First-principles data

[PBEsol] rock salt VC, +1.6% biaxial strain in the (001) plane, other dimensions held: lowest ω_opt(Γ) (< 0 if imaginary) = 517.1 1/cm
[PET-OMat-S (machine-learned potential)] TaNb₂C₃ (C2/m): Voigt–Reuss–Hill shear modulus = 132.9 GPa, VRH-averaged elastic modulus E = 345.0 GPa, Poisson's ratio from the Hill-averaged bulk and shear moduli = 0.298, polycrystalline longitudinal sound velocity = 6.854 km/s, shear sound speed (polycrystalline) = 3.677 km/s, Debye characteristic temperature from elastic data = 544.1 K
[PBE] LiTiZr₂ (Pmm2), at 6 GPa: mean density of states in a window of roughly ±0.2 eV centred on EF = 1.267 states/eV per atom, average electron speed at the Fermi level = 2.433 10⁵ m/s
[PBEsol] CaTaO3 (Pm-3m), +1.5% uniaxial strain along [110]: mass density = 7.036 g/cm^3, mean nearest-neighbour (NN) spacing = 2.152 Å, distance from calcium to the closest atom in its first coordination shell = 2.785 Å, maximum first-shell Ca–neighbour separation r_max = 2.861 Å, average transverse strain = -0.638 %
[rev-vdW-DF2] MnCl₂ (C2/m), +2.4% biaxial strain in the (001) plane: computed energy gap = 1.8 eV
[PBE] ordered BaZr₀.₅Ti₀.₅O₃ (P4/mmm), at 8 GPa: cell volume per atom = 13 Å^3/atom
[r2SCAN] TiGeSiO₆ (P2), -2.4% uniaxial strain along [001]: cell volume per atom = 17 Å^3/atom
[HSE06@PBE] In2GaAlO6 (R3), +3% biaxial strain in the (0001) plane, other dimensions held: computed lowest direct bandgap = 3.437 eV
[EAM (force field)] Pt₂NiAg₂Cu₇ (Pmm2), +1% biaxial strain in the (001) plane: energy difference ΔE with respect to the unstrained lattice = 0.683 meV per atom, average in-plane stress (σxx + σyy)/2 (tensile > 0) = 0.831 GPa
[PBEsol] AlBNP (Cm), +0.5% uniaxial strain along [001]: computed energy gap = 0.0 eV
[PBE] Dy₂IrNi (Fm-3m): mean density of states in a window of roughly ±0.2 eV centred on EF = 6.705 states/eV per atom, average electron speed at the Fermi level = 0.575 10⁵ m/s, DOS spin polarization near EF = -93.10 %, maximum site-projected spin moment = 4.796 μ_B
[PET-OMat-S (machine-learned potential)] TaWMo₂N₄ (P3m1): B0 = 344 GPa
[r2SCAN] ordered Hf₀.₅Ti₁.₅N (Pmn2₁): maximum first-shell Ti–neighbour separation r_max = 2.109 Å
[PBEsol] TiNbN₂ (P4/mmm), -2.4% biaxial strain in the (001) plane, other dimensions held: mean density of states in a window of roughly ±0.2 eV centred on EF = 0.428 states/eV per atom, average electron speed at the Fermi level = 8.168 10⁵ m/s, energy difference ΔE with respect to the unstrained lattice = 31.16 meV per atom, average in-plane stress (σxx + σyy)/2 (tensile > 0) = -22.19 GPa
[PBEsol] Rb₂CuCl₄ (Cmce): maximum site-projected spin moment = 0.475 μ_B
[PBEsol] ordered ZrSnS₀.₅Se₃.₅, freestanding sheet, +2.4% uniaxial strain in its plane, at right angles to a shortest lattice vector: computed energy gap = 0.0 eV